r2SCAN+rVV10 run on PbThF₆ [C2, monoclinic] finished: reaction energy for hydrolysis to HF = 1.12 eV per H₂O
r2SCAN+rVV10 run on PbZrF₆ [Cmme, orthorhombic] finished: reaction energy for hydrolysis to HF = 0.78 eV per H₂O